With r2SCAN+rVV10, we obtain for a parallel bilayer of MoSi2N4 midway between AbBcBbA BcCaCcB and AbBcBbA CaAbAaC stacking (at +2% biaxial strain, sites lettered from the bottom, anions in capitals) (remark: not checked against measurements) an energy relative to AbBcBbA BcCaCcB stacking of 14.57 meV per unit cell and an interlayer spacing d (between the facing atomic planes) of 3.079 Å.
Calculations on a bilayer of MoSiGeN4 (N-Ge-N-Mo-N-Si-N from the bottom) on MoSi2N4 in AbBcBbA CaAbAaC stacking (sites lettered from the bottom, anions in capitals, strained to a common lattice) with HSE06-D3(BJ) on r2SCAN+rVV10 geometries (remark: not checked against measurements; sensitive to the layer spacing, which this method didn't relax) yield an energy relative to AbBcBbA BcCaCcB stacking of 8.44 meV per unit cell.
With HSE06-D3(BJ) on r2SCAN+rVV10 geometries, we obtain for a bilayer of WSiGeN4 (N-Ge-N-W-N-Si-N from the bottom) on MoSi2N4 in AbBcBbA CaAbAaC stacking (sites lettered from the bottom, anions in capitals, strained to a common lattice) (remark: not checked against measurements; sensitive to the layer spacing, which this method didn't relax) an energy relative to AbBcBbA BcCaCcB stacking of 6.64 meV per unit cell.
Calculations on a bilayer of WSiGeN4 (N-Si-N-W-N-Ge-N from the bottom) in AbBcBbA AbBcBbA stacking (sites lettered from the bottom, anions in capitals) with optB86b-vdW (remark: not checked against measurements) yield an energy relative to AbBcBbA BcCaCcB stacking of 60.79 meV per unit cell, an interlayer spacing d (between the facing atomic planes) of 3.449 Å and a potential step (top vacuum minus bottom vacuum) of -985.4 mV.